Simulation summary

Calculations on the reaction Ru(Me-amd)2* + H* → Ru(Me-amd)* + HMe-amd* on Ru(0001) (HMe-amd: N,N'-dimethylacetamidine, Me-amd: N,N'-dimethylacetamidinate) with optB88-vdW//rev-vdW-DF2 (remark: the same calculation in rev-vdW-DF2 missed its lab check; the path may rise further; a much lower path may exist; only an estimate, as no saddle converged) yield an activation barrier from reactants adsorbed at infinite separation of 1.28 eV. Calculations on the surface reaction CHCCHCHCC(ads) + O(ads) → CCCHCHCC(ads) + OH(ads) on Mo(110) with optB88-vdW//rev-vdW-DF2 (remark: the same calculation in rev-vdW-DF2 missed its lab check) yield an activation barrier from reactants adsorbed at infinite separation of 1.94 eV. With RPBE//rev-vdW-DF2, we obtain for the reaction Ir(MeCp)(chd)* + H* → Ir(chd)* + MeCpH* on Ir(111) (MeCpH: 1-methylcyclopentadiene, chd: 1,3-cyclohexadiene) (remark: only an estimate, as no saddle converged) an activation barrier from reactants adsorbed at infinite separation of 1.00 eV. Calculations on the reaction hfac* + HI* → Hhfac* + I* on Rh(111) (Hhfac: hexafluoroacetylacetone (enol), hfac: hexafluoroacetylacetonate) with r²SCAN+rVV10//rev-vdW-DF2 (remark: the same calculation in rev-vdW-DF2 missed its lab check; a lower minimum lies just before the saddle; the slab's lower magnetic state isn't used; the top lies below the separated reactants or products) yield an activation barrier from reactants adsorbed at infinite separation of -0.15 eV.